First-principles data

r2SCAN run on HfRhCuIn [#216] finished: plasma energy ħω_p = 4.49 eV, √⟨v_F²⟩ = 4.84 ×10⁵ m/s, figure of merit ρ0λ = 12.0 ×10⁻¹⁶ Ω m²
r2SCAN run on Mg4InGa [P4/mmm] finished: plasma energy ħω_p = 5.32 eV, √⟨v_F²⟩ = 7.96 ×10⁵ m/s, figure of merit ρ0λ = 14.6 ×10⁻¹⁶ Ω m², lowest plasma frequency ωp = 4.90 eV, maximum Drude plasma frequency = 5.52 eV, ρ × λ (best axis) = 13.6 ×10⁻¹⁶ Ω m²
r2SCAN run on SrPt₂P₂ [#129] finished: plasma energy ħω_p = 4.21 eV, √⟨v_F²⟩ = 4.18 ×10⁵ m/s, figure of merit ρ0λ = 14.0 ×10⁻¹⁶ Ω m², lowest plasma frequency ωp = 3.04 eV, maximum Drude plasma frequency = 4.69 eV, ρ × λ (best axis) = 11.4 ×10⁻¹⁶ Ω m²
r2SCAN run on PdCu₂Au₆ [#12] finished: plasma energy ħω_p = 6.99 eV, √⟨v_F²⟩ = 9.96 ×10⁵ m/s, figure of merit ρ0λ = 10.4 ×10⁻¹⁶ Ω m², lowest plasma frequency ωp = 6.55 eV, maximum Drude plasma frequency = 7.42 eV, ρ × λ (best axis) = 9.34 ×10⁻¹⁶ Ω m²
r2SCAN run on Sr₃MgIn₃ [#12] finished: plasma energy ħω_p = 2.60 eV, √⟨v_F²⟩ = 3.41 ×10⁵ m/s, figure of merit ρ0λ = 26.9 ×10⁻¹⁶ Ω m², lowest plasma frequency ωp = 1.95 eV, maximum Drude plasma frequency = 3.46 eV, ρ × λ (best axis) = 15.9 ×10⁻¹⁶ Ω m²
r2SCAN run on TiFeCo₂Ir₂Ga₂ [#115] finished: plasma energy ħω_p = 3.09 eV, √⟨v_F²⟩ = 5.17 ×10⁵ m/s, figure of merit ρ0λ = 27.7 ×10⁻¹⁶ Ω m², lowest plasma frequency ωp = 1.70 eV, maximum Drude plasma frequency = 3.59 eV, ρ × λ (best axis) = 20.7 ×10⁻¹⁶ Ω m²
r2SCAN run on VMnCoGa [#215] finished: plasma energy ħω_p = 1.83 eV, √⟨v_F²⟩ = 1.74 ×10⁵ m/s, figure of merit ρ0λ = 30.9 ×10⁻¹⁶ Ω m², degree of spin polarization of the current = 2 %
r2SCAN+rVV10 run on Ni₂FeTe₃ [#11] finished: plasma energy ħω_p = 2.61 eV, √⟨v_F²⟩ = 3.19 ×10⁵ m/s, figure of merit ρ0λ = 24.8 ×10⁻¹⁶ Ω m², lowest plasma frequency ωp = 1.74 eV, maximum Drude plasma frequency = 3.48 eV, ρ × λ (best axis) = 14.9 ×10⁻¹⁶ Ω m²
r2SCAN run on NdNiGe₃ [#65] finished: plasma energy ħω_p = 3.82 eV, √⟨v_F²⟩ = 6.22 ×10⁵ m/s, figure of merit ρ0λ = 23.1 ×10⁻¹⁶ Ω m², lowest plasma frequency ωp = 2.34 eV, maximum Drude plasma frequency = 4.41 eV, ρ × λ (best axis) = 17.5 ×10⁻¹⁶ Ω m²
r2SCAN run on La₂PdPt₃Ga₄ [#115] finished: plasma energy ħω_p = 4.13 eV, √⟨v_F²⟩ = 4.53 ×10⁵ m/s, figure of merit ρ0λ = 13.9 ×10⁻¹⁶ Ω m², lowest plasma frequency ωp = 2.48 eV, maximum Drude plasma frequency = 4.75 eV, ρ × λ (best axis) = 10.6 ×10⁻¹⁶ Ω m²
r2SCAN run on Li6HgSn [R-3m] finished: plasma energy ħω_p = 4.87 eV, √⟨v_F²⟩ = 7.06 ×10⁵ m/s, figure of merit ρ0λ = 15.9 ×10⁻¹⁶ Ω m², lowest plasma frequency ωp = 4.16 eV, maximum Drude plasma frequency = 5.19 eV, ρ × λ (best axis) = 14.6 ×10⁻¹⁶ Ω m²
r2SCAN run on Au₅InSb₂ [#11] finished: plasma energy ħω_p = 4.31 eV, √⟨v_F²⟩ = 7.26 ×10⁵ m/s, figure of merit ρ0λ = 20.6 ×10⁻¹⁶ Ω m², lowest plasma frequency ωp = 4.04 eV, maximum Drude plasma frequency = 4.80 eV, ρ × λ (best axis) = 16.9 ×10⁻¹⁶ Ω m²
r2SCAN run on TiV₂P [#63] finished: plasma energy ħω_p = 3.48 eV, √⟨v_F²⟩ = 3.53 ×10⁵ m/s, figure of merit ρ0λ = 14.9 ×10⁻¹⁶ Ω m², lowest plasma frequency ωp = 3.24 eV, maximum Drude plasma frequency = 3.86 eV, ρ × λ (best axis) = 13.4 ×10⁻¹⁶ Ω m²
r2SCAN run on Sc₄Pt₃ [#166] finished: plasma energy ħω_p = 2.99 eV, √⟨v_F²⟩ = 3.76 ×10⁵ m/s, figure of merit ρ0λ = 22.2 ×10⁻¹⁶ Ω m², lowest plasma frequency ωp = 2.90 eV, maximum Drude plasma frequency = 3.03 eV, ρ × λ (best axis) = 21.6 ×10⁻¹⁶ Ω m²
r2SCAN run on TlCoPaS₃ [#63] finished: plasma energy ħω_p = 0.86 eV, √⟨v_F²⟩ = 1.59 ×10⁵ m/s, figure of merit ρ0λ = 114 ×10⁻¹⁶ Ω m², lowest plasma frequency ωp = 0.16 eV, maximum Drude plasma frequency = 1.35 eV, ρ × λ (best axis) = 47.6 ×10⁻¹⁶ Ω m²
r2SCAN run on SrEuZn₂O₂S₂ [#156] finished: plasma energy ħω_p = 0.84 eV, √⟨v_F²⟩ = 1.88 ×10⁵ m/s, figure of merit ρ0λ = 259 ×10⁻¹⁶ Ω m², lowest plasma frequency ωp = 0.44 eV, maximum Drude plasma frequency = 0.98 eV, ρ × λ (best axis) = 186 ×10⁻¹⁶ Ω m²